Computed values

Crystal & Space group & Case & Theory & Remark & Result \\
\hline
trigonal Cd₃HgS₂Te₂ & P3m1, No. 156 & - & DFT (PBEsol) & - & ρ 6.035 g cm⁻³; average distance from each atom to its closest neighbor 2.608 Å; lattice constant a 4.361 Å; c 14.32 Å; mean distance d_avg of the 4 nearest atoms from the Cd site 2.673 Å \\
orthorhombic BaO₂Pb & Pma2, No. 28 & +3% axial strain in the [100] direction & HSE06@PBE & - & computed energy gap 2.39 eV \\
Hf2ZrTiS8 & P2/m & - & PBE+D3(BJ) & - & formation enthalpy -1.60 eV per atom \\
monoclinic Al₂AsB₄N₅ & Cm, No. 8 & - & r2SCAN meta-GGA & doubtful: it includes the strain energy of another functional's geometry & formation enthalpy -0.70 eV per atom \\
monoclinic Al₂NbS₈Ta & C2, No. 5 & - & DFT (PBEsol) & - & effective mass of electrons 0.74 m_e \\
VGe3 & Pm-3n & +1.5% uniaxial strain along [111] & DFT (PBE) & - & net magnetic moment μ 0.39 Bohr magnetons per atom \\
trigonal C₅Ge₂Sn₅ & P3m1, No. 156 & - & DFT (PBE) & doubtful: it includes the strain energy of another functional's geometry & formation enthalpy 1.20 eV per atom \\
orthorhombic AsGaIn₂N₂ & Imm2, No. 44 & - & PBE+D3(BJ) & - & mean atomic volume 17.9 Å³/atom \\